Cu₄MnPd₃ [No. 71]; r²SCAN; density ρ 9.87 g/cm^3; energy relative to the most stable decomposition products 15 meV/atom; cohesive energy 4.11 eV atom⁻¹; N(E_F) 0.27 per eV per atom
CoO2 [I4/m]; r²SCAN; density ρ 4.86 g/cm^3; energy relative to the most stable decomposition products 30 meV/atom; cohesive energy 4.52 eV atom⁻¹
LaRuSi [No. 129]; r²SCAN; density ρ 6.86 g/cm^3; energy relative to the most stable decomposition products -32 meV/atom; cohesive energy 5.81 eV atom⁻¹; N(E_F) 0.73 per eV per atom
AgAlMg₂Se₄ [No. 31]; r²SCAN+rVV10; density ρ 4.11 g/cm^3; energy relative to the most stable decomposition products 10 meV/atom; cohesive energy 3.75 eV atom⁻¹
InAl2P3 [Imm2]; r²SCAN; density ρ 3.28 g/cm^3; energy relative to the most stable decomposition products 5 meV/atom; cohesive energy 3.91 eV atom⁻¹
SScTe [No. 63]; r²SCAN+rVV10; density ρ 4.54 g/cm^3; energy relative to the most stable decomposition products 92 meV/atom; cohesive energy 4.80 eV atom⁻¹; N(E_F) 0.26 per eV per atom
BaMo₃O₁₀ [No. 14]; r²SCAN; density ρ 5.00 g/cm^3; energy relative to the most stable decomposition products 6 meV/atom; cohesive energy 5.74 eV atom⁻¹
GeSc₂Se [No. 166]; r²SCAN+rVV10; density ρ 4.85 g/cm^3; energy relative to the most stable decomposition products 6 meV/atom; cohesive energy 5.24 eV atom⁻¹; N(E_F) 0.15 per eV per atom
AsTe₅Zr₄ [No. 12]; r²SCAN+rVV10; density ρ 6.52 g/cm^3; energy relative to the most stable decomposition products 63 meV/atom; cohesive energy 5.02 eV atom⁻¹; N(E_F) 0.54 per eV per atom
Sb2SeS2 [Pnma]; r²SCAN+rVV10; density ρ 4.57 g/cm^3; energy relative to the most stable decomposition products 89 meV/atom; cohesive energy 3.11 eV atom⁻¹
LiNbO3-type MgTiO3 [R3c]; r²SCAN; density ρ 3.92 g/cm^3; energy relative to the most stable decomposition products 21 meV/atom; cohesive energy 6.20 eV atom⁻¹ [measured: MgTiO3 (hexagonal, R-3): density = 3.85 g/cm³ (298 K)]
Li₂SO₄·H₂O [No. 4]; r²SCAN+rVV10; density ρ 2.15 g/cm^3; energy relative to the most stable decomposition products -6 meV/atom; cohesive energy 4.30 eV atom⁻¹ [measured: density = 2.1 g/cm³]
Zr5NiSb3 [P63/mcm]; r²SCAN; density ρ 7.85 g/cm^3; energy relative to the most stable decomposition products -38 meV/atom; cohesive energy 5.31 eV atom⁻¹; N(E_F) 0.68 per eV per atom
Ca₃Mo₂O₇ [No. 9]; r²SCAN+U+rVV10; density ρ 4.66 g/cm^3; energy relative to the most stable decomposition products 15 meV/atom
Al₈Cu [No. 139]; r²SCAN; density ρ 3.36 g/cm^3; energy relative to the most stable decomposition products 35 meV/atom; cohesive energy 3.66 eV atom⁻¹; N(E_F) 0.38 per eV per atom
C₃Hf₂Ti₂ [No. 12]; r²SCAN; density ρ 8.91 g/cm^3; energy relative to the most stable decomposition products 13 meV/atom; cohesive energy 7.38 eV atom⁻¹; N(E_F) 0.34 per eV per atom
N₅Ti₆ [No. 12]; r²SCAN; density ρ 5.23 g/cm^3; cohesive energy 6.59 eV atom⁻¹; N(E_F) 0.445 per eV per atom
Co₄Hf₃Si₄ [No. 71]; r²SCAN; density ρ 9.73 g/cm^3; energy relative to the most stable decomposition products 14 meV/atom; cohesive energy 5.89 eV atom⁻¹; N(E_F) 0.44 per eV per atom
Ge₂O₆Zr [No. 162]; r²SCAN; density ρ 5.87 g/cm^3; energy relative to the most stable decomposition products 35 meV/atom; cohesive energy 5.83 eV atom⁻¹
Au₄KSn₆ [No. 70]; r²SCAN; density ρ 9.41 g/cm^3; energy relative to the most stable decomposition products -14 meV/atom; cohesive energy 3.31 eV atom⁻¹; N(E_F) 0.29 per eV per atom
Ca2LaPt2 [P21/m]; r²SCAN; density ρ 7.26 g/cm^3; energy relative to the most stable decomposition products 28 meV/atom; cohesive energy 4.86 eV atom⁻¹; N(E_F) 0.50 per eV per atom
BaF₇GaMn [No. 15]; r²SCAN+U; density ρ 4.92 g/cm^3; energy relative to the most stable decomposition products -4 meV/atom
Bi₄O₁₁Ta₂ [No. 2]; r²SCAN; density ρ 9.22 g/cm^3; energy relative to the most stable decomposition products -2 meV/atom; cohesive energy 5.41 eV atom⁻¹ [measured: Bi4O11Ta2 (phase not stated): density = 9.306 g/cm³ (from XRD lattice parameters)]
Ba₂NNbO₃ [No. 63]; r²SCAN; density ρ 6.23 g/cm^3; energy relative to the most stable decomposition products -41 meV/atom; cohesive energy 6.06 eV atom⁻¹